Compound & Symmetry & Method & Electrons per atom (filled shells, Y 4d) & Band centre from the Fermi level (filled shells, Y 4d) [eV] & Electrons per atom (filled shells, Sc 3d) & Band centre from the Fermi level (filled shells, Sc 3d) [eV] & Electrons per atom (filled shells, Ir 5d) & Band centre from the Fermi level (filled shells, Ir 5d) [eV] \\
\hline
Ir4Sc3Y & P4/mmm & r²SCAN & 2.3 & -3.17 & 1.8 & -2.91 & 8.1 & -2.94 \\